Relaxed structures from a DFT study of W on Si's site at the Si core of the basal 90° Shockley partial in SiC (P63mc)

They can include metastable forms and reference structures, such as a clean host or a free molecule. Learned potentials proposed many of the starting structures, and made any amorphous part.

The defect in the dipole's cell (C448Si447W, charge -1, net moment 3 μB), relaxed in r2SCAN:
896
Lattice="19.5527 -20.1928 -1.5565 17.7566 20.1928 1.5522 0 0 12.3107" pbc="T T T"
Si 8.975 -2.387 -0.185
C 8.891 -5.505 -0.063
C 17.582 -17.965 -0.014
Si 19.371 -17.342 -0.009
C 19.456 -15.448 -0.011
Si 15.937 -14.799 -0.011
Si 21.243 -14.822 -0.012
C 15.969 -12.907 -0.011
C 21.284 -12.919 -0.014
Si 14.204 -12.28 -0.012
Si 19.511 -12.287 -0.012
Si 24.853 -12.303 -0.021
C 14.203 -10.405 -0.013
C 19.52 -10.395 -0.012
C 24.866 -10.392 -0.016
Si 12.428 -9.795 -0.014
Si 17.741 -9.766 -0.011
Si 28.434 -9.753 -0.018
Si 23.084 -9.75 -0.013
C 12.41 -7.919 -0.019
C 17.718 -7.874 -0.011
C 23.075 -7.84 -0.011
C 28.447 -7.823 -0.012
Si 8.884 -7.355 -0.035
Si 14.17 -7.285 -0.012
Si 19.488 -7.239 -0.01
Si 24.858 -7.186 -0.011
Si 30.246 -7.211 -0.013
C 14.128 -5.408 -0.009
C 19.431 -5.35 -0.008
C 24.821 -5.279 -0.007
C 30.287 -5.31 -0.011
Si 10.645 -4.889 -0.019
Si 5.413 -4.812 -0.022
Si 15.872 -4.749 -0.007
Si 21.197 -4.702 -0.009
Si 32.105 -4.696 -0.007
Si 26.603 -4.582 0.038
C 10.653 -3.057 -0.009
C 5.496 -2.926 -0.019
C 15.769 -2.858 0.001
C 21.074 -2.807 -0.01
C 32.233 -2.796 0.003
Si 13.986 -2.255 0.003
Si 3.796 -2.237 0.01
Si 19.259 -2.196 -0.005
Si 24.623 -2.098 0.027
Si 30.457 -2.135 -0.022
C 13.78 -0.367 0.027
C 19.043 -0.311 -0.001
C 36.02 -0.304 -0.006
C 4.06 -0.344 0.071
Si 5.935 0.245 0.122
Si 11.988 0.229 0.07
C 26.469 -2.669 0.186
Si 27.138 0.557 0.395
Si 9.405 0.205 1.201
C 8.075 -3.028 1.363
Si 25.055 0.542 1.423
C 8.966 2.096 1.412
C 20.235 -17.979 1.533
C 22.12 -15.464 1.529
C 16.806 -15.434 1.527
Si 18.583 -14.809 1.527
Si 23.92 -14.847 1.521
C 13.324 -12.886 1.528
C 18.623 -12.912 1.526
C 23.954 -12.935 1.52
Si 16.855 -12.284 1.526
Si 22.178 -12.292 1.524
C 11.548 -10.413 1.526
C 16.858 -10.4 1.526
C 22.191 -10.391 1.526
C 27.54 -10.404 1.52
Si 9.772 -9.81 1.524
Si 15.083 -9.779 1.527
Si 20.408 -9.76 1.527
Si 25.761 -9.746 1.523
C 9.764 -7.945 1.511
C 15.061 -7.895 1.525
C 20.389 -7.861 1.529
C 25.763 -7.824 1.527
Si 11.529 -7.328 1.526
Si 16.822 -7.258 1.528
Si 22.166 -7.22 1.528
Si 27.551 -7.175 1.53
C 6.26 -5.456 1.515
C 11.508 -5.466 1.529
C 16.768 -5.372 1.532
C 22.113 -5.327 1.531
C 27.56 -5.257 1.541
Si 8.032 -4.878 1.457
Si 13.241 -4.789 1.529
Si 18.523 -4.725 1.532
Si 23.886 -4.662 1.532
Si 29.392 -4.654 1.526
C 2.899 -2.87 1.541
C 13.165 -2.898 1.541
C 18.404 -2.832 1.535
C 23.741 -2.772 1.546
C 29.467 -2.759 1.526
Si 6.377 -2.357 1.526
Si 11.395 -2.312 1.525
Si 16.605 -2.217 1.542
Si 21.92 -2.171 1.539
Si 33.152 -2.178 1.536
C 21.668 -0.288 1.539
C 33.374 -0.284 1.504
Si 19.879 0.33 1.545
Si 35.169 0.335 1.525
Si 29.93 0.386 1.522
C 19.713 2.223 1.545
Si 5.182 2.8 1.543
Si 10.75 2.759 1.515
Si 16.148 2.822 1.546
Si 21.458 2.868 1.544
Si 31.855 2.887 1.543
C 5.249 4.7 1.535
C 10.686 4.661 1.53
C 16.064 4.713 1.543
C 21.389 4.754 1.548
C 31.92 4.776 1.543
Si 7.056 5.312 1.508
Si 12.467 5.317 1.539
Si 17.835 5.356 1.544
Si 28.422 5.452 1.548
C 7.077 7.234 1.525
C 12.443 7.227 1.54
C 17.796 7.251 1.544
C 23.115 7.287 1.549
C 28.424 7.319 1.543
Si 10.654 7.857 1.537
Si 16.012 7.87 1.543
Si 21.339 7.889 1.546
Si 26.649 7.912 1.548
C 10.659 9.774 1.54
C 16.009 9.764 1.543
C 21.328 9.767 1.543
C 26.643 9.775 1.539
Si 14.231 10.401 1.543
Si 19.559 10.397 1.543
Si 24.868 10.382 1.54
C 14.258 12.306 1.545
C 19.575 12.287 1.544
C 24.867 12.25 1.535
Si 16.045 12.929 1.546
Si 21.35 12.899 1.542
C 16.107 14.822 1.549
C 21.394 14.781 1.542
Si 17.901 15.45 1.549
Si 27.658 -2.079 1.622
C 11.153 -0.421 1.591
C 1.352 -0.316 1.55
C 16.384 -0.331 1.559
Si 3.156 0.304 1.567
Si 14.565 0.284 1.583
C 3.356 2.196 1.55
C 14.377 2.178 1.55
C 30.082 2.282 1.558
C 24.895 2.4 1.557
Si 26.651 2.997 1.609
C 26.657 4.853 1.578
Si 23.141 5.408 1.555
C 18.02 17.346 1.555
Si 16.273 17.993 1.553
C 28.156 -0.228 1.739
C 6.748 -0.522 1.758
C 8.279 -0.527 2.472
Si 8.81 -2.358 2.905
Si 8.883 -7.342 3.046
C 8.88 -5.481 3.02
Si 10.619 -4.833 3.049
Si 24.67 -2.115 3.044
C 30.824 -0.252 3.017
C 24.385 -0.232 3.013
Si 7.941 2.722 2.971
C 7.953 4.644 3.025
C 17.577 -17.965 3.066
Si 19.367 -17.341 3.069
C 19.453 -15.447 3.067
Si 15.947 -14.785 3.067
Si 21.241 -14.821 3.065
C 15.976 -12.899 3.067
C 21.282 -12.918 3.064
Si 14.206 -12.282 3.068
Si 19.51 -12.287 3.066
Si 24.855 -12.306 3.057
C 14.205 -10.407 3.067
C 19.519 -10.395 3.066
C 24.867 -10.394 3.062
Si 12.43 -9.799 3.065
Si 17.74 -9.768 3.067
Si 23.085 -9.751 3.065
Si 28.434 -9.755 3.062
C 12.417 -7.929 3.059
C 17.717 -7.875 3.067
C 23.076 -7.841 3.067
C 28.445 -7.827 3.069
Si 14.172 -7.286 3.063
Si 19.487 -7.241 3.068
Si 24.86 -7.189 3.066
Si 30.24 -7.204 3.073
C 14.13 -5.409 3.064
C 19.429 -5.352 3.071
C 24.831 -5.281 3.066
C 30.271 -5.29 3.08
Si 5.414 -4.818 3.064
Si 15.871 -4.748 3.07
Si 21.194 -4.704 3.07
Si 32.097 -4.699 3.072
Si 26.625 -4.61 3.072
C 5.503 -2.94 3.072
C 10.576 -2.938 3.056
C 15.765 -2.854 3.078
C 21.062 -2.814 3.076
C 32.199 -2.805 3.077
C 26.57 -2.682 3.089
Si 3.793 -2.247 3.08
Si 13.976 -2.248 3.085
Si 19.253 -2.198 3.077
Si 30.422 -2.115 3.067
C 13.694 -0.366 3.14
C 3.978 -0.348 3.109
C 19.032 -0.314 3.077
C 36.012 -0.302 3.076
Si 5.769 0.242 3.145
Si 0.51 0.322 3.094
Si 17.238 0.311 3.088
Si 22.538 0.361 3.055
Si 32.567 0.357 3.052
C 6.069 2.133 3.066
C 11.658 2.12 3.086
C 17.062 2.205 3.083
C 22.343 2.251 3.085
C 32.711 2.253 3.077
Si 2.489 2.833 3.092
Si 13.449 2.783 3.09
Si 18.817 2.844 3.081
Si 24.06 2.935 3.106
Si 34.485 2.868 3.076
Si 29.274 2.993 3.093
C 13.374 4.681 3.08
C 18.735 4.732 3.082
C 24.023 4.807 3.105
C 29.298 4.848 3.083
Si 9.757 5.282 3.064
Si 15.154 5.335 3.082
Si 20.496 5.375 3.085
Si 25.777 5.448 3.11
Si 31.068 5.431 3.082
C 9.757 7.21 3.074
C 15.121 7.238 3.082
C 20.46 7.265 3.084
C 25.766 7.314 3.093
Si 7.978 7.869 3.068
Si 13.333 7.86 3.081
Si 18.682 7.879 3.082
Si 23.991 7.905 3.088
Si 29.308 7.914 3.082
C 13.335 9.764 3.082
C 18.673 9.765 3.082
C 23.983 9.772 3.081
Si 11.556 10.418 3.082
Si 16.9 10.399 3.082
Si 22.211 10.391 3.081
C 11.577 12.335 3.087
C 16.924 12.296 3.084
C 22.219 12.271 3.08
Si 13.374 12.947 3.085
Si 18.704 12.918 3.084
Si 23.992 12.868 3.073
C 13.429 14.844 3.089
C 18.762 14.807 3.086
Si 20.545 15.428 3.084
Si 15.236 15.465 3.089
C 15.359 17.362 3.096
Si 18.922 17.98 3.095
Si 11.818 0.22 3.187
C 27.521 2.382 3.152
Si 27.873 0.568 3.444
Si 8.34 0.215 4.293
C 8.061 -3.007 4.496
Si 29.97 0.533 4.477
C 8.795 2.083 4.502
C 20.234 -17.977 4.607
Si 22.038 -17.357 4.61
C 22.12 -15.462 4.603
C 16.804 -15.436 4.606
Si 18.582 -14.81 4.607
Si 23.919 -14.846 4.596
C 13.321 -12.893 4.607
C 18.622 -12.913 4.605
C 23.954 -12.935 4.596
Si 16.855 -12.284 4.607
Si 22.178 -12.292 4.601
C 11.549 -10.414 4.604
C 16.858 -10.399 4.606
C 22.191 -10.392 4.603
C 27.539 -10.407 4.597
Si 9.773 -9.812 4.599
Si 15.082 -9.778 4.605
Si 20.408 -9.759 4.605
Si 25.761 -9.747 4.601
C 9.765 -7.947 4.584
C 15.06 -7.894 4.604
C 20.391 -7.859 4.606
C 25.762 -7.825 4.605
Si 11.528 -7.326 4.59
Si 16.821 -7.258 4.606
Si 22.169 -7.218 4.606
Si 27.548 -7.173 4.609
C 6.261 -5.463 4.597
C 11.507 -5.46 4.582
C 16.767 -5.373 4.609
C 22.121 -5.322 4.608
C 27.539 -5.244 4.619
Si 8.023 -4.869 4.556
Si 13.247 -4.8 4.603
Si 18.521 -4.726 4.61
Si 23.902 -4.662 4.606
Si 29.345 -4.604 4.605
C 2.903 -2.865 4.62
C 13.18 -2.919 4.613
C 18.399 -2.834 4.614
C 23.798 -2.762 4.6
C 29.347 -2.632 4.602
Si 11.414 -2.365 4.626
Si 6.381 -2.298 4.608
Si 16.604 -2.218 4.618
Si 21.94 -2.171 4.604
Si 33.139 -2.177 4.607
C 1.369 -0.316 4.641
C 16.396 -0.331 4.625
C 21.679 -0.291 4.585
C 33.369 -0.284 4.607
Si 14.59 0.286 4.641
Si 19.882 0.328 4.605
Si 35.165 0.336 4.617
Si 25.108 0.39 4.603
C 3.37 2.191 4.634
C 14.392 2.18 4.623
C 19.711 2.222 4.619
C 24.949 2.29 4.635
C 30.139 2.387 4.623
Si 10.681 2.686 4.598
Si 5.203 2.785 4.627
Si 16.155 2.825 4.622
Si 21.455 2.866 4.621
Si 31.889 2.931 4.619
C 10.653 4.621 4.609
C 5.256 4.69 4.614
C 16.068 4.714 4.62
C 21.387 4.754 4.623
C 26.657 4.837 4.65
C 31.939 4.806 4.619
Si 7.063 5.298 4.587
Si 12.45 5.296 4.616
Si 17.836 5.357 4.621
Si 23.136 5.419 4.63
Si 28.422 5.443 4.633
C 7.08 7.226 4.603
C 12.435 7.215 4.617
C 17.798 7.252 4.621
C 23.111 7.294 4.626
C 28.424 7.313 4.624
Si 10.652 7.856 4.614
Si 16.013 7.87 4.62
Si 21.337 7.891 4.623
Si 26.649 7.912 4.628
C 10.658 9.772 4.618
C 16.009 9.764 4.62
C 21.327 9.768 4.62
C 26.643 9.773 4.617
Si 14.232 10.403 4.62
Si 19.558 10.397 4.621
Si 24.869 10.384 4.618
C 14.259 12.307 4.623
C 19.575 12.286 4.622
C 24.868 12.255 4.612
Si 16.047 12.929 4.623
Si 21.349 12.898 4.62
C 16.108 14.822 4.626
C 21.394 14.779 4.621
Si 17.902 15.451 4.627
C 18.021 17.349 4.634
Si 16.271 17.994 4.632
Si 27.376 -2.058 4.67
C 6.596 -0.401 4.687
Si 3.184 0.3 4.666
Si 26.663 2.975 4.679
C 11.023 -0.535 4.836
C 26.882 -0.225 4.791
C 9.482 -0.555 5.513
Si 8.975 -2.387 5.971
C 17.582 -17.966 6.141
Si 19.371 -17.342 6.146
C 19.455 -15.448 6.145
Si 15.936 -14.8 6.145
Si 21.243 -14.822 6.144
C 15.969 -12.908 6.144
C 21.284 -12.919 6.142
Si 14.203 -12.281 6.145
Si 19.511 -12.288 6.143
Si 24.853 -12.305 6.135
C 14.203 -10.406 6.143
C 19.52 -10.395 6.143
C 24.866 -10.394 6.14
Si 12.428 -9.795 6.142
Si 17.741 -9.767 6.144
Si 23.084 -9.751 6.142
Si 28.434 -9.757 6.137
C 12.41 -7.92 6.137
C 17.718 -7.874 6.145
C 23.075 -7.841 6.145
C 28.446 -7.832 6.142
Si 8.884 -7.355 6.121
Si 14.169 -7.286 6.143
Si 19.488 -7.24 6.146
Si 24.859 -7.19 6.146
Si 30.24 -7.206 6.135
C 8.891 -5.505 6.092
C 14.127 -5.408 6.146
C 19.431 -5.351 6.147
C 30.271 -5.292 6.129
Si 10.645 -4.889 6.136
Si 5.413 -4.812 6.134
Si 15.871 -4.75 6.149
Si 21.197 -4.703 6.146
Si 32.092 -4.691 6.14
C 10.653 -3.057 6.146
C 5.497 -2.926 6.136
C 21.07 -2.809 6.143
C 32.182 -2.788 6.135
Si 19.256 -2.197 6.149
Si 30.386 -2.113 6.127
C 24.226 -0.258 6.109
C 36.022 -0.304 6.148
C 30.651 -0.221 6.082
Si 22.483 0.351 6.133
Si 32.501 0.366 6.126
C 11.685 2.121 6.141
Si 7.952 2.725 6.09
C 7.957 4.647 6.125
Si 9.758 5.285 6.144
Si 7.978 7.867 6.145
C 24.828 -5.281 6.151
Si 26.623 -4.609 6.177
C 15.768 -2.858 6.157
C 26.563 -2.686 6.221
Si 13.985 -2.255 6.159
Si 3.798 -2.237 6.165
Si 24.64 -2.115 6.167
C 13.779 -0.367 6.183
C 4.06 -0.344 6.226
C 19.043 -0.312 6.154
Si 11.988 0.229 6.226
Si 0.505 0.323 6.166
Si 17.233 0.311 6.167
C 6.1 2.142 6.183
C 17.06 2.204 6.163
C 22.337 2.249 6.154
C 32.699 2.253 6.156
C 27.506 2.361 6.226
Si 13.461 2.795 6.153
Si 18.818 2.841 6.16
Si 24.06 2.935 6.159
Si 29.263 2.94 6.178
Si 34.48 2.865 6.158
C 13.379 4.688 6.155
C 18.735 4.73 6.16
C 24.022 4.806 6.161
C 29.29 4.816 6.17
Si 15.157 5.338 6.157
Si 20.496 5.374 6.162
Si 25.78 5.439 6.185
Si 31.06 5.419 6.161
C 9.758 7.211 6.151
C 15.123 7.239 6.158
C 20.46 7.263 6.162
C 25.767 7.309 6.169
Si 13.333 7.859 6.155
Si 18.682 7.878 6.161
Si 23.992 7.903 6.164
Si 29.308 7.914 6.161
C 13.335 9.763 6.157
C 18.673 9.765 6.16
C 23.984 9.771 6.158
Si 11.557 10.415 6.157
Si 16.9 10.398 6.16
Si 22.212 10.39 6.159
C 11.58 12.33 6.16
C 16.925 12.295 6.161
C 22.219 12.27 6.158
Si 13.375 12.947 6.162
Si 18.704 12.918 6.161
Si 23.993 12.865 6.153
C 13.429 14.844 6.164
C 18.763 14.808 6.163
Si 20.547 15.43 6.163
Si 15.235 15.465 6.164
C 15.35 17.362 6.167
Si 18.927 17.98 6.174
Si 5.935 0.245 6.277
Si 27.166 0.542 6.519
Si 9.405 0.205 7.357
C 8.075 -3.028 7.518
Si 8.032 -4.878 7.613
Si 25.073 0.538 7.567
C 8.966 2.096 7.568
C 20.235 -17.979 7.688
C 22.12 -15.464 7.684
C 16.806 -15.435 7.682
Si 18.583 -14.809 7.682
Si 23.92 -14.847 7.676
C 13.323 -12.89 7.684
C 18.623 -12.913 7.682
C 23.954 -12.935 7.676
Si 16.854 -12.285 7.682
Si 22.178 -12.292 7.68
C 11.548 -10.415 7.682
C 16.858 -10.4 7.682
C 22.191 -10.392 7.681
C 27.541 -10.405 7.677
Si 9.772 -9.811 7.679
Si 15.083 -9.78 7.682
Si 20.408 -9.76 7.683
Si 25.761 -9.747 7.679
C 9.765 -7.945 7.667
C 15.061 -7.896 7.681
C 20.389 -7.861 7.684
C 25.763 -7.828 7.683
Si 11.529 -7.328 7.681
Si 16.822 -7.258 7.684
Si 22.166 -7.221 7.684
Si 27.553 -7.182 7.685
C 6.26 -5.457 7.671
C 11.508 -5.466 7.684
C 16.768 -5.372 7.687
C 22.113 -5.328 7.685
C 27.564 -5.271 7.692
Si 13.24 -4.789 7.685
Si 18.523 -4.726 7.687
Si 23.888 -4.667 7.688
Si 29.395 -4.659 7.686
C 2.899 -2.871 7.696
C 13.165 -2.898 7.697
C 18.404 -2.833 7.69
C 23.75 -2.775 7.683
C 29.476 -2.768 7.688
Si 6.377 -2.357 7.681
Si 11.395 -2.311 7.681
Si 16.605 -2.217 7.697
Si 21.926 -2.173 7.684
Si 33.151 -2.178 7.671
C 11.153 -0.421 7.747
C 1.352 -0.316 7.705
C 16.384 -0.331 7.714
C 21.678 -0.29 7.686
C 33.374 -0.283 7.654
Si 3.156 0.304 7.722
Si 14.565 0.284 7.738
Si 19.884 0.329 7.696
Si 35.168 0.335 7.678
Si 29.92 0.384 7.683
C 3.356 2.196 7.706
C 14.377 2.178 7.705
C 19.715 2.222 7.697
C 30.08 2.28 7.714
C 24.901 2.391 7.711
Si 5.182 2.799 7.699
Si 10.75 2.758 7.67
Si 16.148 2.822 7.701
Si 21.461 2.867 7.696
Si 31.852 2.886 7.7
C 5.249 4.7 7.69
C 10.686 4.661 7.686
C 16.063 4.712 7.698
C 21.389 4.753 7.701
C 26.66 4.842 7.732
C 31.919 4.775 7.699
Si 7.056 5.312 7.663
Si 12.467 5.316 7.694
Si 17.834 5.355 7.699
Si 23.142 5.407 7.707
Si 28.422 5.447 7.707
C 7.077 7.233 7.681
C 12.443 7.226 7.695
C 17.796 7.251 7.699
C 23.115 7.286 7.703
C 28.424 7.316 7.7
Si 10.654 7.855 7.691
Si 16.012 7.869 7.698
Si 21.34 7.888 7.7
Si 26.649 7.911 7.705
C 10.659 9.771 7.694
C 16.009 9.763 7.698
C 21.329 9.766 7.698
C 26.644 9.774 7.694
Si 14.232 10.4 7.697
Si 19.559 10.396 7.699
Si 24.868 10.381 7.696
C 24.867 12.25 7.69
C 14.259 12.304 7.698
C 19.576 12.287 7.699
Si 16.046 12.928 7.699
Si 21.35 12.899 7.697
C 16.108 14.821 7.7
C 21.395 14.781 7.698
Si 17.901 15.449 7.702
C 18.022 17.345 7.707
Si 16.275 17.993 7.702
Si 27.674 -2.088 7.755
Si 26.66 2.979 7.768
C 6.748 -0.522 7.913
C 28.151 -0.24 7.867
C 8.279 -0.527 8.627
C 26.512 -2.705 9.118
Si 8.81 -2.358 9.061
Si 7.941 2.722 9.127
C 17.578 -17.966 9.221
Si 19.367 -17.341 9.224
C 19.453 -15.448 9.222
Si 15.945 -14.789 9.222
Si 21.241 -14.821 9.221
C 15.975 -12.902 9.222
C 21.282 -12.919 9.219
Si 14.206 -12.284 9.223
Si 19.51 -12.288 9.221
Si 24.855 -12.306 9.213
C 14.205 -10.409 9.222
C 19.519 -10.395 9.222
C 24.868 -10.394 9.218
Si 12.431 -9.799 9.22
Si 17.74 -9.768 9.222
Si 23.084 -9.752 9.22
Si 28.433 -9.753 9.219
C 12.417 -7.93 9.215
C 17.717 -7.875 9.223
C 23.075 -7.843 9.223
C 28.446 -7.824 9.228
Si 8.883 -7.342 9.201
Si 14.172 -7.287 9.218
Si 19.487 -7.24 9.223
Si 24.858 -7.191 9.222
Si 30.247 -7.213 9.222
C 8.88 -5.481 9.175
C 14.131 -5.409 9.219
C 19.43 -5.351 9.226
C 24.825 -5.288 9.223
C 30.29 -5.314 9.221
Si 5.413 -4.818 9.22
Si 10.618 -4.833 9.204
Si 15.871 -4.748 9.226
Si 21.195 -4.704 9.225
Si 32.111 -4.7 9.219
Si 26.614 -4.607 9.205
C 5.502 -2.94 9.228
C 10.576 -2.938 9.211
C 15.765 -2.854 9.233
C 21.07 -2.813 9.226
C 32.251 -2.811 9.207
Si 3.791 -2.247 9.235
Si 13.977 -2.249 9.241
Si 19.257 -2.198 9.23
Si 24.666 -2.111 9.192
Si 30.48 -2.137 9.216
C 19.035 -0.314 9.229
C 30.828 -0.261 9.169
C 36.011 -0.302 9.229
C 24.387 -0.225 9.163
Si 0.509 0.322 9.248
Si 17.24 0.311 9.241
Si 22.541 0.364 9.205
Si 32.565 0.355 9.206
C 6.069 2.133 9.222
C 11.659 2.12 9.241
C 17.063 2.205 9.238
C 22.34 2.252 9.238
C 32.711 2.251 9.232
Si 2.488 2.833 9.247
Si 13.449 2.783 9.245
Si 18.818 2.844 9.235
Si 34.483 2.867 9.232
C 7.953 4.644 9.181
C 13.374 4.681 9.236
C 18.736 4.732 9.237
C 29.295 4.834 9.241
Si 9.757 5.282 9.22
Si 15.155 5.335 9.238
Si 20.496 5.375 9.239
Si 31.063 5.424 9.239
C 9.758 7.21 9.229
C 15.121 7.238 9.237
C 20.46 7.264 9.238
C 25.767 7.31 9.247
Si 7.978 7.868 9.224
Si 13.333 7.86 9.236
Si 18.682 7.878 9.237
Si 23.992 7.903 9.242
Si 29.308 7.911 9.239
C 13.335 9.764 9.237
C 18.673 9.765 9.237
C 23.983 9.77 9.235
Si 11.556 10.417 9.233
Si 16.9 10.399 9.237
Si 22.212 10.39 9.236
C 11.577 12.334 9.233
C 16.924 12.296 9.238
C 22.219 12.271 9.235
Si 13.374 12.947 9.234
Si 18.704 12.918 9.238
Si 23.992 12.867 9.229
C 13.429 14.843 9.232
C 18.762 14.807 9.241
Si 20.545 15.428 9.239
Si 15.236 15.466 9.237
C 15.36 17.363 9.233
Si 18.922 17.98 9.248
C 13.694 -0.366 9.295
C 3.977 -0.348 9.265
Si 5.768 0.242 9.301
Si 11.818 0.22 9.342
C 27.519 2.343 9.306
Si 24.057 2.939 9.258
Si 29.262 2.969 9.254
C 24.021 4.81 9.255
Si 25.779 5.44 9.264
Si 27.859 0.474 9.632
Si 8.34 0.214 10.448
Si 29.953 0.491 10.634
C 9.766 -7.947 10.739
Si 11.528 -7.326 10.745
C 11.507 -5.46 10.737
Si 8.023 -4.869 10.711
C 8.06 -3.007 10.651
C 29.601 -2.739 10.75
C 21.678 -0.288 10.738
C 8.795 2.083 10.658
Si 7.063 5.298 10.742
C 20.233 -17.977 10.762
Si 22.038 -17.357 10.765
C 22.12 -15.462 10.758
C 16.804 -15.437 10.761
Si 18.582 -14.811 10.762
Si 23.919 -14.845 10.751
C 13.321 -12.895 10.762
C 18.622 -12.914 10.761
C 23.954 -12.934 10.751
Si 16.855 -12.284 10.761
Si 22.178 -12.292 10.757
C 11.549 -10.414 10.758
C 16.858 -10.4 10.761
C 22.19 -10.392 10.759
C 27.54 -10.405 10.753
Si 9.773 -9.812 10.754
Si 15.083 -9.778 10.76
Si 20.408 -9.759 10.76
Si 25.763 -9.743 10.757
C 15.06 -7.893 10.759
C 20.391 -7.858 10.762
C 25.766 -7.818 10.761
Si 16.822 -7.257 10.761
Si 22.169 -7.217 10.762
Si 27.551 -7.153 10.767
C 6.26 -5.463 10.752
C 16.768 -5.372 10.764
C 22.12 -5.321 10.763
C 27.55 -5.199 10.777
Si 13.247 -4.8 10.759
Si 18.523 -4.725 10.765
Si 23.901 -4.657 10.76
Si 29.41 -4.625 10.757
C 2.901 -2.865 10.776
C 13.18 -2.919 10.768
C 18.404 -2.833 10.768
C 23.797 -2.757 10.757
Si 11.415 -2.365 10.781
Si 6.38 -2.298 10.764
Si 16.607 -2.217 10.772
Si 21.944 -2.169 10.759
Si 33.156 -2.182 10.759
W 27.557 -2.099 10.816
C 6.596 -0.402 10.843
C 1.367 -0.316 10.796
C 16.398 -0.331 10.779
C 33.372 -0.286 10.76
Si 3.184 0.299 10.822
Si 14.591 0.286 10.796
Si 19.882 0.329 10.758
Si 35.165 0.335 10.771
Si 25.068 0.419 10.775
C 3.37 2.191 10.789
C 14.392 2.18 10.778
C 19.709 2.222 10.773
C 24.925 2.312 10.792
C 30.132 2.36 10.782
Si 10.681 2.686 10.754
Si 5.202 2.785 10.782
Si 16.156 2.825 10.777
Si 21.452 2.868 10.775
Si 31.881 2.92 10.774
Si 26.659 2.954 10.828
C 10.653 4.621 10.765
C 5.256 4.69 10.77
C 16.068 4.714 10.775
C 21.386 4.755 10.778
C 26.656 4.826 10.805
C 31.936 4.798 10.775
Si 12.45 5.297 10.771
Si 17.837 5.357 10.776
Si 23.135 5.42 10.784
Si 28.42 5.436 10.787
C 7.08 7.226 10.759
C 12.435 7.216 10.773
C 17.798 7.252 10.776
C 23.111 7.294 10.78
C 28.423 7.309 10.779
Si 10.652 7.857 10.769
Si 16.013 7.87 10.775
Si 21.337 7.891 10.778
Si 26.65 7.91 10.782
C 10.659 9.774 10.772
C 16.009 9.764 10.775
C 21.327 9.768 10.776
C 26.643 9.772 10.772
Si 14.232 10.403 10.775
Si 19.558 10.397 10.776
Si 24.869 10.383 10.773
C 14.257 12.308 10.775
C 19.574 12.287 10.777
C 24.868 12.254 10.767
Si 16.045 12.93 10.777
Si 21.349 12.898 10.775
C 16.106 14.823 10.778
C 21.394 14.779 10.776
Si 17.9 15.451 10.78
C 18.02 17.349 10.786
Si 16.27 17.993 10.781
C 11.023 -0.535 10.991
C 26.795 -0.149 11.005
C 9.482 -0.555 11.668
C 30.664 -0.236 12.242
Si 7.952 2.725 12.245
C 24.197 -0.244 12.279
Si 0.504 0.323 12.322
Si 17.234 0.311 12.322
Si 22.465 0.358 12.295
Si 32.504 0.362 12.281
C 6.1 2.142 12.338
C 11.685 2.121 12.297
C 17.06 2.204 12.319
C 32.701 2.25 12.311
C 22.327 2.254 12.313
Si 13.461 2.795 12.308
Si 18.818 2.842 12.316
Si 24.048 2.945 12.315
Si 29.26 2.936 12.332
Si 34.48 2.864 12.313
C 7.957 4.648 12.28
C 13.379 4.688 12.311
C 18.735 4.73 12.316
C 24.018 4.813 12.319
C 29.29 4.813 12.324
Si 9.758 5.286 12.299
Si 15.158 5.338 12.312
Si 20.496 5.374 12.318
Si 25.778 5.439 12.336
Si 31.059 5.417 12.315
C 9.758 7.213 12.306
C 15.123 7.239 12.313
C 20.46 7.264 12.317
C 25.766 7.309 12.323
Si 7.978 7.869 12.301
Si 13.334 7.859 12.31
Si 18.682 7.878 12.316
Si 23.992 7.902 12.319
Si 29.308 7.913 12.315
C 13.336 9.763 12.312
C 18.673 9.765 12.315
C 23.983 9.77 12.313
Si 11.558 10.414 12.312
Si 16.9 10.399 12.315
Si 22.212 10.39 12.314
C 11.582 12.327 12.316
C 16.923 12.297 12.316
C 22.219 12.27 12.313
Si 13.375 12.946 12.317
Si 18.703 12.919 12.316
Si 23.993 12.865 12.308
C 13.433 14.843 12.32
C 18.761 14.809 12.318
Si 20.545 15.431 12.318
Si 15.238 15.465 12.32
C 15.362 17.361 12.323
Si 18.923 17.98 12.329
C 27.502 2.368 12.397
